First-principles data

MACE-MPA-0 (machine-learned potential) run on SrPbLa4O8 (space group Amm2) (remark: doubtful: the cell and its end members may not have kept one structure) finished: alloy formation enthalpy from the Cmcm parent compounds SrLa2O4 and PbLa2O4 = 2.359 meV atom⁻¹